Calculated properties

clean Mo(100), recoil ejection of Mo from the surface, θ = 25° from the outward normal, φ random over open azimuths, highest atom Mo with 9 Mo-Mo surface bonds, E_R = 8.699 eV, 0.79 nm² cell, T = 0 K, one trajectory by r2SCAN molecular dynamics -> molybdenum height increase Δh at 148.22 fs 3.55 Å, molybdenum height increase Δh at 186.66 fs 4.03 Å, molybdenum height increase Δh at 235.38 fs 4.50 Å